Computed values

orthorhombic Be3WN4 (Pmn21), interstitial hydrogen (H_i) by the study of a defect in HSE06 (with r2SCAN+rVV10's lattice and size correction) → depth of the hydrogen interstitial donor level below the conduction band edge, from HSE06 0.78 eV, acceptor transition level of the defect above the valence band maximum (HSE06) 3.97 eV, ionisation energy of the defect's deepest level with respect to the nearer band edge (HSE06) 0.78 eV, H⁺ interstitial formation energy at the valence band edge with respect to gas-phase H2 (HSE06 hybrid functional) -1.11 eV
KTiO2(OH)·H2O (P1) by HSE06 hybrid DFT → formation energy per atom -1.90 eV/atom
orthorhombic HfGe (Pnma) by r2SCAN meta-GGA → theoretical density 11.49 g/cm^3, formation energy with respect to competing phases 2 meV atom⁻¹, atomisation energy per atom 5.81 eV/atom, density of states at the Fermi energy 0.17 per eV per atom
wurtzite CdS (P63mc) by r2SCAN+rVV10 → theoretical density 4.79 g/cm^3, formation energy with respect to competing phases -395 meV atom⁻¹, atomisation energy per atom 2.99 eV/atom; vs experiment: density = 4.82 g/cm³ (greenockite, hexagonal), cohesive energy = 538 kJ/mol (heats of formation)